the gas-phase oxidative addition RhCl(PF3)2 + CH4 → RhH(CH3)Cl(PF3)2 was studied in PW6B95-D3(BJ)//ωB97X-D3(BJ) (remark: the same calculation in ωB97M-V missed its lab check on activation energies; part of the path wasn't followed, so the barrier may be higher), where its activation enthalpy at 298 K relative to the separated reactants on the singlet surface equals 64.0 kJ mol⁻¹.
the gas-phase reaction Si(tBu)4 → SiH(tBu)3 + Me2C=CH2 was studied in ωB97M(2)//PBE0-D3(BJ) (remark: not checked against measurements), where its ΔH^‡(298 K), single step equals 388.4 kJ mol⁻¹.